Q: What does DFT (PBEsol) give for a molybdenum-on-gold substitution in A15 Nb$_{3}$Au (1 in every 8 substituted)?
A: The near-Fermi-level density of states (DOS, window half-width ≈ 0.4 eV) is 1.069 states/eV per atom.

Q: What does DFT (PBEsol) give for a neutral tin monovacancy (10-fold site) in trigonal Y$_{3}$NiSn$_{5}$ [No. 157] (calculated in a cell of 27 atoms)?
A: The near-Fermi-level density of states (DOS, window half-width ≈ 0.4 eV) is 0.619 states/eV per atom.

Q: What does HSE06 hybrid DFT give for a tungsten-on-molybdenum substitution in trigonal TiV$_{2}$MoN$_{4}$ [No. 156] (1 in every 4 substituted)?
A: The near-Fermi-level density of states (DOS, window half-width ≈ 0.4 eV) is 0.251 states/eV per atom.

Q: What does r2SCAN meta-GGA give for neutral nitrogen on the arsenic site (next to 3 Ga and 1 In) in monoclinic ordered In$_{0.5}$Ga$_{2.5}$N$_{2}$As [No. 8] (calculated in a cell of 36 atoms)?
A: The near-Fermi-level density of states (DOS, window half-width ≈ 0.4 eV) is 0.034 states/eV per atom.

Q: What does v2-sregTM give for neutral tantalum on the magnesium site in tetragonal MgTaIr$_{2}$ [No. 123] (calculated in a cell of 32 atoms)?
A: The near-Fermi-level density of states (DOS, window half-width ≈ 0.4 eV) is 0.573 states/eV per atom.

Task: estimate the MS-PBEl result for Au substituting for In (4-fold site) in Ba2Mg4In3Ga [C222] (1 in 9).
Answer: near-Fermi-level density of states (DOS, window half-width ≈ 0.4 eV) 0.568 states/eV per atom

Task: estimate the DFT (PBEsol) result for a niobium-on-tantalum substitution in tetragonal TaNi$_{9}$Sb$_{2}$ [No. 123] (1 in every 4 substituted).
Answer: near-Fermi-level density of states (DOS, window half-width ≈ 0.4 eV) 0.672 states/eV per atom

Task: estimate the r2SCAN meta-GGA result for a neutral Sc-on-La antisite in MgLaScIn [F-43m] (32-atom cell).
Answer: near-Fermi-level density of states (DOS, window half-width ≈ 0.4 eV) 0.746 states/eV per atom